Ca2Zn2Al in Immm was studied in DFT (PBEsol), where its DOS within ~0.2 eV of EF equals 0.475 states/eV per atom.
Au5 Ca1 Zn1 in I-4m2, #119 (same cell size and shape as SrAu5Zn) was studied in HSE12s+SOC, where its calculated bandgap equals 0.00 eV.
Within N12, InGaP2 in Cmmm (at 6 GPa) is found to have a softest optical mode frequency at q = 0 (negative if unstable) of 37.55 cm⁻¹, a ⟨ε∞⟩ of 8.857 and a static refractive index n(0) averaged over directions of 2.976.
Within DFT (PBEsol), Si1 Ta2 in I4/mcm, #140 is found to have a cell volume per atom of 15.8 Å^3/atom.
In the lab, Li1 O3 Ta1 (R3c) shows an electronic permittivity of 4.527 (single crystal, along c, 300 K, polarized infrared reflectivity) and a size of the birefringence of 0.006 (single crystal, at 589 nm). In the lab, Li1 O3 Ta1 (trigonal, R3c) shows a refractive index of 2.176 (at 633 nm). Within DFT (PBEsol), Li1 O3 Ta1 in Pm-3m, #221 is found to have a ⟨ε∞⟩ of 5.226, a static refractive index n(0) averaged over directions of 2.286 and a linear birefringence (e-ray index minus o-ray index) of 0.000.
B2 Ir1 in P63/mmc, #194 was studied in DFT (PBEsol), where its ρ0λ along c equals 5.324 10⁻¹⁶ Ω m².
Within Stillinger-Weber (force field), Zn2Cd4Te5Se in Cm is found to have a transverse sound velocity vt of the polycrystalline aggregate of 1.934 km/s and a Debye characteristic temperature from elastic data of 205.0 K.
Within DFT (PBEsol), Ba2 Mg1 Sr1 in F-43m, #216 is found to have a G_VRH of 8.23 GPa, an E_VRH of 20.09 GPa, an elastic stiffness coefficient c11 of 16.74 GPa, an elastic stiffness coefficient c12 of 9.66 GPa, an elastic stiffness coefficient c44 of 14.30 GPa and a directionally averaged bare plasma frequency of 2.183 eV.